First-principles data

We ran rev-vdW-DF2 on lutetium replacing silver (Lu(Ag)) in L12 Pt3Ag (1 out of 8) (remark: doubtful: it includes the strain energy of another functional's geometry) and found that its energy of substitution is -4.34 eV.
When Ti2IrSi2 (P4/mbm) is calculated with SevenNet-0 (machine-learned potential) (remark: without LO-TO splitting), the highest optical phonon frequency at Γ is 408 cm-1.
When germanium replacing iron (Ge(Fe)) in cubic Fe1 Ir3 (Pm-3m) (1 out of 8) is calculated with r2SCAN meta-GGA, the lattice parameter a is 3.815 Å, the average nearest-neighbor distance at the 12-coordinate dopant site is 2.718 Å and the change in average atomic volume is 0.296 %.
When vanadium replacing niobium in trigonal Nb1 S1 (P3m1) (1 out of 18) is calculated with PET-MAD-S 1.6 (machine-learned potential), the energy of substitution is 0.43 eV.
We ran GGA-PBEsol on manganese replacing mercury (Mn(Hg)) in trigonal Hg1 Te1 (P3221) (1 out of 12) and found that its total spin magnetic moment of the cell is 5 μB and its maximum local spin moment is 4.207 μB.
When Se substituting for S (site 1 of 2) in KS (P-62m) (1 in 18) is calculated with WC (remark: doubtful: it includes the strain energy of another functional's geometry), the energy of substitution is 0.12 eV.
We ran DFT-LDA on the (001) tetragonal Ag1 Ba2 O4 surface (I4/mmm) (19.3 Å thick film) (remark: doubtful: it includes the strain energy of another functional's geometry) and found that its specific surface energy is 0.71 J/m^2.
We ran HSE06 hybrid DFT on nickel replacing iron (Ni(Fe)) in orthorhombic Co1 Cr1 Fe1 O4 (Imma) (1 out of 4) (remark: not the ground state; doubtful: it includes the strain energy of another functional's geometry) and found that its energy of substitution is 3.02 eV.